DFT results

At the rev-vdW-DF2 level, the elementary step *(CH₃)₂NNH₂ → *CH₃N(CH₂)NH₂ + *H on Rh(111) in the presence of 1.9 adsorbed MeCp per nm² (periodic surface cell of 1.57 square nanometres) shows a dTS(C-H), breaking bond of 1.55 angstrom, a magnitude of the TS imaginary frequency with the slab atoms held fixed of 916 cm^-1, a Bader charge on the adsorbate in the transition state (net) of 0.12 e and a zero-point energy correction to the forward activation energy of -0.16 eV. At the rev-vdW-DF2 level, the reaction (MeCp)* → cyclo[C(CH2)CHCHCHCH]* + H* on Si-terminated HfSi(210) (axes b < c < a) shows a dTS(C-H), breaking bond of 1.70 angstrom, a magnitude of the TS imaginary frequency with the slab atoms held fixed of 953 cm^-1, a Bader charge on the adsorbate in the transition state (net) of -1.04 e and a zero-point energy correction to the forward activation energy of -0.17 eV. At the rev-vdW-DF2 level, the elementary step CH₃CHCH₂* → CH₃CHCH* + H* on the Al/Cu-terminated η2-CuAl(001) surface, with cell axes ordered b < c < a shows a dTS(C-H), breaking bond of 1.87 angstrom, a magnitude of the TS imaginary frequency with the slab atoms held fixed of 625 cm^-1, a Bader charge on the adsorbate in the transition state (net) of -1.51 e and a zero-point energy correction to the forward activation energy of -0.17 eV. At the rev-vdW-DF2 level, the reaction Ni(CH2CHCH2)2* → Ni(CH2CHCH2)(CH2CCH2)* + H* on Si-terminated NiSi2(111) precovered with 15.6 Si per nm² (1.15 nm² cell) (remark: the barrier may be too low, as DFT didn't follow the whole path) shows a dTS(C-H), breaking bond of 1.81 angstrom, a magnitude of the TS imaginary frequency with the slab atoms held fixed of 563 cm^-1, a Bader charge on the adsorbate in the transition state (net) of -0.78 e and a zero-point energy correction to the forward activation energy of -0.15 eV. At the rev-vdW-DF2 level, the reaction Ti(N(CH3)2)3(Cp)* → Ti(cyclo[CCHCHCHCH])(N(CH3)2)3* + H* on Si-terminated C54-TiSi2(111) precovered with 8.8 Cl per nm² (1.82 nm² cell) (remark: the surface itself rearranges; counts from the reactant's rearranged layer; the top may be too high, as its layer is in a higher form than the reactant's; may include a further rebuilding of the surface) shows a dTS(C-H), breaking bond of 2.44 angstrom, a magnitude of the TS imaginary frequency with the slab atoms held fixed of 25 cm^-1, a Bader charge on the adsorbate in the transition state (net) of -0.31 e and a zero-point energy correction to the forward activation energy of -0.25 eV. At the rev-vdW-DF2 level, the reaction Co(iPr-dad)2* → Co(CH3CH(CH3)NCHCNCH(CH3)CH3)(iPr-dad)* + H* on Co/Si-terminated CoSi(100) precovered with 3.8 I per nm² (1.56 nm² cell, iPr-dad: 1,4-diisopropyl-1,4-diazabutadiene) (remark: the search may have missed a lower arrangement of the layer) shows a dTS(C-H), breaking bond of 1.65 angstrom, a magnitude of the TS imaginary frequency with the slab atoms held fixed of 785 cm^-1, a Bader charge on the adsorbate in the transition state (net) of 0.29 e and a zero-point energy correction to the forward activation energy of -0.18 eV. At the rev-vdW-DF2 level, the reaction Sc(N(CH3)2)3* → Sc(CH3NCH2)(N(CH3)2)2* + H* on Al/Sc-terminated Al3Sc(111) precovered with 3.4 CH3CH(CH2)CH3 per nm² (periodic surface cell of 2.03 square nanometres) shows a dTS(C-H), breaking bond of 1.79 angstrom, a magnitude of the TS imaginary frequency with the slab atoms held fixed of 633 cm^-1, a Bader charge on the adsorbate in the transition state (net) of -0.59 e and a zero-point energy correction to the forward activation energy of -0.11 eV. According to rev-vdW-DF2, the reaction Ir(CH2CHCHCH2)(Cp)* → Ir(CH2CHCCH2)(Cp)* + H* on Ir(211) precovered with 7.7 O per nm² (1.82 nm² cell) (remark: the barrier may be too high, as the path starts above the reactants' lowest state) has a dTS(C-H), breaking bond of 1.50 angstrom, a magnitude of the TS imaginary frequency with the slab atoms held fixed of 767 cm^-1, a Bader charge on the adsorbate in the transition state (net) of 0.52 e and a zero-point energy correction to the forward activation energy of -0.14 eV. At the rev-vdW-DF2 level, the dissociation of adsorbed Zr(CH₃)₂ into adsorbed Zr(CH₂)(CH₃) and adsorbed H on the Si-terminated (021) surface of ZrSi₂ (c < a < b setting) shows a dTS(C-H), breaking bond of 1.61 angstrom, a magnitude of the TS imaginary frequency with the slab atoms held fixed of 1080 cm^-1, a Bader charge on the adsorbate in the transition state (net) of -0.13 e and a zero-point energy correction to the forward activation energy of -0.13 eV. At the rev-vdW-DF2 level, the dissociation of Co(CH₂CHCH₂)(CO)₃* into Co(CH₂CHCH)(CO)₃* and H* on the Si-terminated CoSi₂(111) surface precovered with 16.1 Si atoms/nm² (periodic surface cell of 1.49 square nanometres) (remark: the barrier may be too low, as DFT didn't follow the whole path) shows a dTS(C-H), breaking bond of 1.71 angstrom, a magnitude of the TS imaginary frequency with the slab atoms held fixed of 629 cm^-1, a Bader charge on the adsorbate in the transition state (net) of -1.22 e and a zero-point energy correction to the forward activation energy of -0.10 eV. According to rev-vdW-DF2, the reaction hfac* → CF3C(O)CC(CF3)O* + H* on Al/Cu-terminated θ-CuAl2(101) (hfac: hexafluoroacetylacetonate) (remark: the surface itself rearranges) has a dTS(C-H), breaking bond of 1.63 angstrom, a magnitude of the TS imaginary frequency with the slab atoms held fixed of 1254 cm^-1, a Bader charge on the adsorbate in the transition state (net) of -3.28 e and a zero-point energy correction to the forward activation energy of -0.18 eV. According to rev-vdW-DF2, the surface reaction CH₂CH₂I_ads → CH₂CHI_ads + H_ads on single-crystal Pt(111) has a dTS(C-H), breaking bond of 1.43 angstrom, a magnitude of the TS imaginary frequency with the slab atoms held fixed of 729 cm^-1, a Bader charge on the adsorbate in the transition state (net) of 0.36 e and a zero-point energy correction to the forward activation energy of -0.16 eV. According to rev-vdW-DF2, the bond-breaking step that turns adsorbed CH₂NH₂ into adsorbed CHNH₂ plus hydrogen adatom on Al/Ru-terminated RuAl(110) has a dTS(C-H), breaking bond of 1.51 angstrom, a magnitude of the TS imaginary frequency with the slab atoms held fixed of 789 cm^-1, a Bader charge on the adsorbate in the transition state (net) of -0.35 e and a zero-point energy correction to the forward activation energy of -0.15 eV. According to rev-vdW-DF2, the reaction Ru(dmbd)(CO)3* → Ru(CH3C(CH)C(CH2)CH3)(CO)3* + H* on Ru(10-15) precovered with 11.8 H per nm² (1.69 nm² cell, dmbd: 2,3-dimethylbutadiene) has a dTS(C-H), breaking bond of 1.59 angstrom, a magnitude of the TS imaginary frequency with the slab atoms held fixed of 768 cm^-1, a Bader charge on the adsorbate in the transition state (net) of -1.30 e and a zero-point energy correction to the forward activation energy of -0.16 eV. At the rev-vdW-DF2 level, the reaction CH3CH2CH2CH* → CH3CH2CH2C* + H* on Al-terminated Ni2Al3(10-11) shows a dTS(C-H), breaking bond of 1.62 angstrom, a magnitude of the TS imaginary frequency with the slab atoms held fixed of 1042 cm^-1, a Bader charge on the adsorbate in the transition state (net) of -2.11 e and a zero-point energy correction to the forward activation energy of -0.15 eV. At the rev-vdW-DF2 level, the reaction Pt(CH2CHCH2)2* → Pt(CH2CHCH2)(CH2CHCH)* + H* on Si-terminated PtSi(011) (axes b < a < c) precovered with 17.7 Pt per nm² (1.58 nm² cell) (remark: DFT didn't follow the whole path) shows a dTS(C-H), breaking bond of 1.54 angstrom, a magnitude of the TS imaginary frequency with the slab atoms held fixed of 752 cm^-1, a Bader charge on the adsorbate in the transition state (net) of 0.19 e and a zero-point energy correction to the forward activation energy of -0.17 eV. According to rev-vdW-DF2, HCOOH(ads) → COOH(ads) + H(ads) on Mo(110) at a CO precoverage of 10.7 nm⁻² (periodic surface cell of 1.12 square nanometres) (remark: the barrier may be too high, as the path starts above the reactants' lowest state) has a dTS(C-H), breaking bond of 1.52 angstrom, a magnitude of the TS imaginary frequency with the slab atoms held fixed of 691 cm^-1, a Bader charge on the adsorbate in the transition state (net) of -0.75 e and a zero-point energy correction to the forward activation energy of -0.18 eV. At the rev-vdW-DF2 level, the bond-breaking step that turns adsorbed HCO into adsorbed CO plus hydrogen adatom on Si/Ti-terminated Ti₅Si₃(0001) (remark: the program warned about an electronic state) shows a dTS(C-H), breaking bond of 1.42 angstrom, a magnitude of the TS imaginary frequency with the slab atoms held fixed of 335 cm^-1, a Bader charge on the adsorbate in the transition state (net) of -1.29 e and a zero-point energy correction to the forward activation energy of -0.14 eV. At the rev-vdW-DF2 level, the reaction Co(tmeda)Cl2* + O* → Co(CH3N(CH3)CH2CHN(CH3)CH3)Cl2* + OH* on Co(0001) (tmeda: tetramethylethylenediamine) (remark: the barrier may be far too high, as the path may not begin at the reactant's lowest pose; further bonds break past the saddle) shows a dTS(C-H), breaking bond of 1.75 angstrom, a H-O bond length in the transition state (forming bond) of 1.07 angstrom, a magnitude of the TS imaginary frequency with the slab atoms held fixed of 587 cm^-1, a Bader charge on the adsorbate in the transition state (net) of -1.18 e and a zero-point energy correction to the forward activation energy of -0.26 eV. According to rev-vdW-DF2, the bond-breaking step that turns adsorbed CH₃O into adsorbed HCHO plus hydrogen adatom on Hf/N-terminated HfN(100) has a dTS(C-H), breaking bond of 2.52 angstrom, a magnitude of the TS imaginary frequency with the slab atoms held fixed of 126 cm^-1, a Bader charge on the adsorbate in the transition state (net) of -0.90 e and a zero-point energy correction to the forward activation energy of -0.19 eV.